DFT results

When In$_{3}$Ga$_{2}$AlN$_{6}$ in P3m1, #156 is calculated with r2SCAN, the ΔH$_{f}$ is -0.44 eV/atom. We ran HSE06 on ordered YTe$_{0.5}$S$_{0.5}$ in P6$_{3}$/mmc, #194 (remark: without LO-TO splitting) and found that its top zone-centre optical mode is 318 cm-1.